Computed values

* methylated a-SiO2 representing SiOCH, with surface densities of 2.8 nm⁻² for Si-CH3 and 1.4 nm⁻² for OH, reaction O-[C3H9Si]* + RuCpEt(CO)2 → O-Ru(C5H5)(CO)2* + [C3H9Si]Et (RuCpEt(CO)2 = dicarbonyl(cyclopentadienyl)(ethyl)ruthenium) at a full inhibitor layer of (dimethylamino)trimethylsilane (bound by SiMe3(NMe2) + H* → SiC3H9* + C2H7N; 0.7 per nm²), 1.45 nm² cell, gas at 10 Pa: transition-state theory on HSE06-D3(BJ)//r2SCAN+rVV10 (remark: not checked against measurements; a higher saddle may lie on the way; a spectator ligand has slipped on or left its metal; one patch of a glass that a learned potential made; the slab may have a lower form; with estimated vibrations) log10 of the net rate per site in s⁻¹, ignoring competing reactions (150 °C) -38.6, log10 of the net rate per site in s⁻¹, ignoring competing reactions (250 °C) -31.5, log10 of the net rate per site in s⁻¹, ignoring competing reactions (350 °C) -26.7